Calculated properties

[GAM] monoclinic Au5Sb2Sn2 (C2/m), neutral antisite tin on the antimony sublattice, 27-atom cell: N(E) within ~0.4 eV of EF = 0.397 states/eV per atom
[PBEsol] monoclinic Ag7SrZn5 (C2), zinc-site gallium (next to 6 Ag and 4 Zn), 1 in 10: N(E) within ~0.4 eV of EF = 0.334 states/eV per atom